Ge2N2O in Cmc2_1 was studied in HSE06, where its computed bandgap equals 4.53 eV.
MgMnSe2 in P-4m2 (+2% biaxial strain in the (001) plane) was studied in AM05, where its computed bandgap equals 0.96 eV.
Within r2SCANh, Ag2SnSe2Te in Cmc21 (at 0.5 GPa) is found to have a computed bandgap of 0.69 eV.
LiIrF6 in R-3m was studied in PBEsol+SOC, where its computed bandgap equals 0.35 eV.
InGaZnO4 in R3m (+1.5% biaxial strain in the (10-10) plane) was studied in mBJ, where its computed bandgap equals 2.83 eV. When unstrained InGaZnO4 (phase not stated) is measured, the band gap is 3.4 eV.
La3CuHfSe7 in P6_3 was studied in HSE06, where its computed bandgap equals 2.67 eV.
MgSn2As2 in Cmc21 was studied in HSE06, where its computed bandgap equals 0.00 eV.
Within OFR2, TiIr2 in Fd-3m is found to have a computed bandgap of 0.00 eV.